ωB97M-V/SMD//B3LYP-D4 run on H3PO4-assisted hydrolysis of the B-O bond in B(OH)F-OSi(OH)3 (a borosilicate glass cluster model) in aqueous solution, associative attack at 1 molar etchant, with 3 more water molecules included explicitly (remark: this method missed its lab check; the change with temperature is unreliable) finished: activation free energy at 80 °C (largest rise from the reactants or any earlier minimum, on or off the pathway) = 61.8 kJ mol⁻¹, decadic logarithm of the Eyring–Polanyi rate per bond in s⁻¹ at 80 °C with etchant at 1 mol dm⁻³ = 3.7, activation free energy at 160 °C (largest rise from the reactants or any earlier minimum, on or off the pathway) = 81.0 kJ mol⁻¹, decadic logarithm of the Eyring–Polanyi rate per bond in s⁻¹ at 160 °C with etchant at 1 mol dm⁻³ = 3.2
ωB97M-V/SMD//B3LYP-D4 run on OH⁻-mediated Si–O bond scission in the SiO2 model cluster Si(OH)3-OSi(OH)F2 in water, associative attack at 1 molar etchant, with 3 more water molecules included explicitly (remark: this method missed its lab check; the change with temperature is unreliable) finished: overall free-energy barrier ΔG‡ (80 °C, largest climb from the reactants or any earlier minimum) = 71.4 kJ mol⁻¹, decadic logarithm of the Eyring–Polanyi rate per bond in s⁻¹ at 80 °C with etchant at 1 mol dm⁻³ = 2.3
ωB97M-V/SMD//B3LYP-D4 run on the aqueous cleavage of the Ge-O bond of Ge(GeH3)3-OH (a cluster model of germanium) by HF, 3 further explicit waters, etchant at 1 mol/L, direct path with no adduct (remark: this method missed its lab check; the change with temperature is unreliable) finished: overall free-energy barrier ΔG‡ (80 °C, largest climb from the reactants or any earlier minimum) = 85.7 kJ mol⁻¹, decadic logarithm of the Eyring–Polanyi rate per bond in s⁻¹ at 80 °C with etchant at 1 mol dm⁻³ = 0.2
ωB97M-V/SMD//B3LYP-D4 run on the aqueous cleavage of the Si-O bond of SiF-O at a corner of the cage Si4O6, whose other corners bear H (a cluster model of SiO2) by acid hydrolysis with H3O⁺, 3 further explicit waters, etchant at 1 mol/L, associative path (remark: this method missed its lab check; the change with temperature is unreliable; probably too high, as the hydronium must stay beside the bond) finished: overall free-energy barrier ΔG‡ (80 °C, largest climb from the reactants or any earlier minimum) = 75.0 kJ mol⁻¹, decadic logarithm of the Eyring–Polanyi rate per bond in s⁻¹ at 80 °C with etchant at 1 mol dm⁻³ = 1.8, overall free-energy barrier ΔG‡ (160 °C, largest climb from the reactants or any earlier minimum) = 91.2 kJ mol⁻¹, decadic logarithm of the Eyring–Polanyi rate per bond in s⁻¹ at 160 °C with etchant at 1 mol dm⁻³ = 2.0
ωB97M-V/SMD//B3LYP-D4 run on Ge–H bond-breaking reaction of SiGe with HF in aqueous media (cluster model: GeH(SiH3)2–H), reactants plus 3 explicit H2O, etchant conc. 1 M, direct non-adduct route (remark: this method missed its lab check; the change with temperature is unreliable; ωB97M-V's barriers for Ge and SiGe are far above those from measured etch rates) finished: overall free-energy barrier ΔG‡ (80 °C, largest climb from the reactants or any earlier minimum) = 156.3 kJ mol⁻¹, decadic logarithm of the Eyring–Polanyi rate per bond in s⁻¹ at 80 °C with etchant at 1 mol dm⁻³ = -10.3
ωB97M-V/SMD//B3LYP-D4 run on aqueous cleavage of the Zn-O bond of Zn(OH)(H2O)2-OIn(OH)2(H2O) (a cluster model of an oxide of In, Ga, Zn or Sn, such as IGZO or ITO) by water, 3 extra explicit H2O, pure water, hydrolysis reaction (remark: this method missed its lab check; the change with temperature is unreliable; the metal has fewer neighbors than in many solids, so may react far more easily than its film; the metal may hold too few waters; ωB97M-V's barriers on metals are below measured ones; forms with a further bridge, which can be much lower, were left out) finished: overall free-energy barrier ΔG‡ (80 °C, largest climb from the reactants or any earlier minimum) = 38.4 kJ mol⁻¹, log10 k (Eyring, per bond, k in s⁻¹, 80 °C, pure water) = 7.2, overall free-energy barrier ΔG‡ (160 °C, largest climb from the reactants or any earlier minimum) = 53.2 kJ mol⁻¹, log10 k (Eyring, per bond, k in s⁻¹, 160 °C, pure water) = 6.5
ωB97M-V/SMD//B3LYP-D4 run on aqueous cleavage of the Si-O bond of Si(OPO(OH)2)(OSiH3)2-OSiH3 (a cluster model of SiO2) by HF with H3O⁺, extra explicit H2O: 3, etchant: 1 mol/L, preassociated, mechanism: associative (remark: this method missed its lab check; the change with temperature is unreliable) finished: overall free-energy barrier ΔG‡ (80 °C, largest climb from the reactants or any earlier minimum) = 58.1 kJ mol⁻¹, log10 of the per-bond transition state theory rate in s⁻¹ at 80 °C with 1 M preformed etchant complex = 4.3
ωB97M-V/SMD//B3LYP-D4 run on attack of aqueous OH⁻ on the SiGe cluster model Si(GeH3)2(OH)-SiH3 with cleavage of the Si–Si bond, associative attack at 1 molar etchant, with 3 more water molecules included explicitly (remark: this method missed its lab check; the change with temperature is unreliable) finished: overall free-energy barrier ΔG‡ (80 °C, largest climb from the reactants or any earlier minimum) = 58.4 kJ mol⁻¹, decadic logarithm of the Eyring–Polanyi rate per bond in s⁻¹ at 80 °C with etchant at 1 mol dm⁻³ = 4.2
ωB97M-V/SMD//B3LYP-D4 run on F⁻-induced rupture of the Si–Si bond in the model silicon cluster Si(SiH3)(OH)2-SiH3 in water with NH4⁺ present, extra explicit H2O: 3, etchant: 1 mol/L, preassociated, mechanism: associative (remark: this method missed its lab check; the change with temperature is unreliable) finished: overall free-energy barrier ΔG‡ (80 °C, largest climb from the reactants or any earlier minimum) = 50.8 kJ mol⁻¹, log10 of the per-bond transition state theory rate in s⁻¹ at 80 °C with 1 M preformed etchant complex = 5.4
ωB97M-V/SMD//B3LYP-D4 run on breaking of the Si-Ge bond in a cluster model of SiGe, SiH(GeH3)2-GeH3, on reaction with F⁻ in the aqueous phase, associative attack at 1 molar etchant, with 3 more water molecules included explicitly (remark: this method missed its lab check; the change with temperature is unreliable; ωB97M-V's barriers for Ge and SiGe are far above those from measured etch rates) finished: overall free-energy barrier ΔG‡ (80 °C, largest climb from the reactants or any earlier minimum) = 103.4 kJ mol⁻¹, decadic logarithm of the Eyring–Polanyi rate per bond in s⁻¹ at 80 °C with etchant at 1 mol dm⁻³ = -2.4
ωB97M-V/SMD//B3LYP-D4 run on aqueous oxidation of the Ge-Si bond of GeH-Si at a corner of a ten-atom cage cut from silicon and capped with H, as on a (111) face, with Si elsewhere (a cluster model of SiGe) by HO2⁻, stepwise oxidative pathway, 1 M etchant, 3 added explicit waters (remark: this method missed its lab check; the change with temperature is unreliable; ωB97M-V's barriers for Ge and SiGe are far above those from measured etch rates) finished: overall free-energy barrier ΔG‡ (80 °C, largest climb from the reactants or any earlier minimum) = 53.2 kJ mol⁻¹, decadic logarithm of the Eyring–Polanyi rate per bond in s⁻¹ at 80 °C with etchant at 1 mol dm⁻³ = 5.0
ωB97M-V/SMD//B3LYP-D4 run on breaking of the Ge-Sn bond in a cluster model of GeSn, GeF3-SnH3, on reaction with F⁻ in the aqueous phase, associative attack at 1 molar etchant, with 3 more water molecules included explicitly (remark: this method missed its lab check; the change with temperature is unreliable) finished: overall free-energy barrier ΔG‡ (80 °C, largest climb from the reactants or any earlier minimum) = 127.7 kJ mol⁻¹, decadic logarithm of the Eyring–Polanyi rate per bond in s⁻¹ at 80 °C with etchant at 1 mol dm⁻³ = -6.0
ωB97M-V/SMD//B3LYP-D4 run on the aqueous oxidation of the Ga-As bond of Ga(OH)2(H2O)-AsH2 (a cluster model of GaAs) by H2O2, 3 further explicit waters, etchant at 1 mol/L, multistep oxidation (remark: this method missed its lab check; the change with temperature is unreliable; B3LYP-D4 and ωB97M-V disagree, so the saddle may be misplaced; probably too high, as this functional overestimates saddles with a long O-O bond; the metal has fewer neighbors than in many solids, so may react far more easily than its film; the metal may hold too few waters; ωB97M-V's barriers on metals are below measured ones) finished: overall free-energy barrier ΔG‡ (80 °C, largest climb from the reactants or any earlier minimum) = 126.6 kJ mol⁻¹, decadic logarithm of the Eyring–Polanyi rate per bond in s⁻¹ at 80 °C with etchant at 1 mol dm⁻³ = -5.9
ωB97M-V/SMD//B3LYP-D4 run on aqueous cleavage of the Sn-O bond of Sn(OH)3-OSn(OH)2CH3 (a cluster model of a tin-oxo resist) by HF with H3O⁺, 3 additional explicit water molecules, 1 M preassociated etchant, incoming ligand binds to the metal first (remark: this method missed its lab check; the change with temperature is unreliable; the metal has fewer neighbors than in many solids, so may react far more easily than its film; the metal may hold too few waters; ωB97M-V's barriers on metals are below measured ones; forms with a further bridge, which can be much lower, were left out) finished: overall free-energy barrier ΔG‡ (80 °C, largest climb from the reactants or any earlier minimum) = 46.3 kJ mol⁻¹, log10 of the per-bond transition state theory rate in s⁻¹ at 80 °C with 1 M preformed etchant complex = 6.0
ωB97M-V/SMD//B3LYP-D4 run on HF2⁻-mediated Sc–N bond scission in the ScN model cluster Sc(OH)2(H2O)-NHSc(OH)2(H2O) in water, 3 added explicit waters, c(etchant) = 1 mol/L, via initial addition of the new group to the metal (remark: this method missed its lab check; the change with temperature is unreliable; the metal has fewer neighbors than in many solids, so may react far more easily than its film; the metal may hold too few waters; ωB97M-V's barriers on metals are below measured ones; forms with a further bridge, which can be much lower, were left out) finished: overall free-energy barrier ΔG‡ (80 °C, largest climb from the reactants or any earlier minimum) = 52.1 kJ mol⁻¹, decadic logarithm of the Eyring–Polanyi rate per bond in s⁻¹ at 80 °C with etchant at 1 mol dm⁻³ = 5.2
ωB97M-V/SMD//B3LYP-D4 run on the aqueous oxidation of the Si-C bond of SiF3-CH3 (a cluster model of a low-k organosilicate) by H2SO5, 3 further explicit waters, etchant at 1 mol/L, its parts already together, multistep oxidation (remark: this method missed its lab check; the change with temperature is unreliable; B3LYP-D4 and ωB97M-V disagree, so the saddle may be misplaced; probably too high, as this functional overestimates saddles with a long O-O bond) finished: overall free-energy barrier ΔG‡ (80 °C, largest climb from the reactants or any earlier minimum) = 169.4 kJ mol⁻¹, log10 of the per-bond transition state theory rate in s⁻¹ at 80 °C with 1 M preformed etchant complex = -12.2, overall free-energy barrier ΔG‡ (130 °C, largest climb from the reactants or any earlier minimum) = 179.1 kJ mol⁻¹, log10 of the per-bond transition state theory rate in s⁻¹ at 130 °C with 1 M preformed etchant complex = -10.3
ωB97M-V/SMD//B3LYP-D4 run on Si-H cleavage by H2O(l) in SiH3-H, microsolvated by 3 additional waters, in pure water, direct adduct-free channel (remark: this method missed its lab check; the change with temperature is unreliable) finished: overall free-energy barrier ΔG‡ (80 °C, largest climb from the reactants or any earlier minimum) = 138.3 kJ mol⁻¹, log10 k (Eyring, per bond, k in s⁻¹, 80 °C, pure water) = -7.6, overall free-energy barrier ΔG‡ (160 °C, largest climb from the reactants or any earlier minimum) = 150.3 kJ mol⁻¹, log10 k (Eyring, per bond, k in s⁻¹, 160 °C, pure water) = -5.2
ωB97M-V/SMD//B3LYP-D4 run on Ge-O bond breaking by HCl(aq) in a cluster model of germanium (GeH(GeH3)2-OH), extra explicit H2O: 3, etchant: 1 mol/L, preassociated, mechanism: associative (remark: this method missed its lab check; the change with temperature is unreliable) finished: overall free-energy barrier ΔG‡ (80 °C, largest climb from the reactants or any earlier minimum) = 29.4 kJ mol⁻¹, log10 of the per-bond transition state theory rate in s⁻¹ at 80 °C with 1 M preformed etchant complex = 8.5
ωB97M-V/SMD//B3LYP-D4 run on Si nitride Si-N scission by HF (Si(NHSiH3)(OH)2-NHSiH3 cluster, aqueous phase), associative attack at 1 molar etchant, with 3 more water molecules included explicitly (remark: this method missed its lab check; the change with temperature is unreliable; another path, with a much lower barrier, may be taken instead; ωB97M-V's Si-N barriers are far below those from measured etch rates) finished: overall free-energy barrier ΔG‡ (80 °C, largest climb from the reactants or any earlier minimum) = 62.8 kJ mol⁻¹, decadic logarithm of the Eyring–Polanyi rate per bond in s⁻¹ at 80 °C with etchant at 1 mol dm⁻³ = 3.6
ωB97M-V/SMD//B3LYP-D4 run on HF-mediated Si–N bond scission in the SiCN model cluster Si(NH2)3-NHCH3 in water, associative attack at 1 molar etchant, with 3 more water molecules included explicitly (remark: this method missed its lab check; the change with temperature is unreliable; ωB97M-V's Si-N barriers are far below those from measured etch rates) finished: overall free-energy barrier ΔG‡ (80 °C, largest climb from the reactants or any earlier minimum) = 22.6 kJ mol⁻¹, decadic logarithm of the Eyring–Polanyi rate per bond in s⁻¹ at 80 °C with etchant at 1 mol dm⁻³ = 9.5
ωB97M-V/SMD//B3LYP-D4 run on aqueous-phase reaction of SiH3-OH with HF and H3O⁺ that breaks the Si–O bond, extra explicit H2O: 3, etchant: 1 mol/L, preassociated, mechanism: associative (remark: this method missed its lab check; the change with temperature is unreliable) finished: overall free-energy barrier ΔG‡ (80 °C, largest climb from the reactants or any earlier minimum) = 54.3 kJ mol⁻¹, log10 of the per-bond transition state theory rate in s⁻¹ at 80 °C with 1 M preformed etchant complex = 4.8
ωB97M-V/SMD//B3LYP-D4 run on aqueous reaction of [In(OH)3-NH2]⁻, a cluster representing InN in basic solution, with HF2⁻ to cleave the In-N bond, 3 added explicit waters, c(etchant) = 1 mol/L, via initial addition of the new group to the metal (remark: this method missed its lab check; the change with temperature is unreliable; continuum solvation is poor at so high a charge; the metal has fewer neighbors than in many solids, so may react far more easily than its film; the metal may hold too few waters; ωB97M-V's barriers on metals are below measured ones) finished: overall free-energy barrier ΔG‡ (80 °C, largest climb from the reactants or any earlier minimum) = 29.5 kJ mol⁻¹, decadic logarithm of the Eyring–Polanyi rate per bond in s⁻¹ at 80 °C with etchant at 1 mol dm⁻³ = 8.5
ωB97M-V/SMD//B3LYP-D4 run on the aqueous cleavage of the Si-N bond of Si(CH3)(OH)2-NHSiH3 (a cluster model of SiCN) by OH⁻, 3 further explicit waters, etchant at 1 mol/L, associative path (remark: this method missed its lab check; the change with temperature is unreliable; ωB97M-V's Si-N barriers are far below those from measured etch rates) finished: overall free-energy barrier ΔG‡ (80 °C, largest climb from the reactants or any earlier minimum) = 80.5 kJ mol⁻¹, decadic logarithm of the Eyring–Polanyi rate per bond in s⁻¹ at 80 °C with etchant at 1 mol dm⁻³ = 1.0
ωB97M-V/SMD//B3LYP-D4 run on the aqueous cleavage of the Sn-O bond of Sn(OH)3-OSn(OH)3 (a cluster model of SnO2) by water, 3 further explicit waters, in pure water, hydrolysis (remark: this method missed its lab check; the change with temperature is unreliable; the metal has fewer neighbors than in many solids, so may react far more easily than its film; the metal may hold too few waters; ωB97M-V's barriers on metals are below measured ones; forms with a further bridge, which can be much lower, were left out) finished: overall free-energy barrier ΔG‡ (80 °C, largest climb from the reactants or any earlier minimum) = 46.2 kJ mol⁻¹, log10 k (Eyring, per bond, k in s⁻¹, 80 °C, pure water) = 6.0, overall free-energy barrier ΔG‡ (160 °C, largest climb from the reactants or any earlier minimum) = 47.7 kJ mol⁻¹, log10 k (Eyring, per bond, k in s⁻¹, 160 °C, pure water) = 7.2